Simulation summary

wurtzite gallium nitride, Ge_N center, charge +1, spin 1, about C3v symmetry, nucleus: Ga with 4 N at 1.96 Å, 3.31 Å from the atom with the most spin; PBEsol on HSE06 geometries; C_Q(⁶⁹Ga) 0.51 MHz; net spin within the atom's Voronoi cell 0.000 electrons